Computed values

At the r²SCAN+U level, Cu5V2O10 in P21/c shows a maximum zone-center phonon frequency without the nonanalytic correction of 983 cm⁻¹, a fraction of the total IR intensity in the strongest line of 12 %, a maximum IR mode intensity of 1593 km/mol per formula unit and a total integrated infrared absorption intensity per unit volume of 66.08 km/mol per Å³.
According to r²SCAN+rVV10, the Mg2Al2Te2Se3 (0001) surface in P-3m1 has a surface energy γ of 0.12 J/m².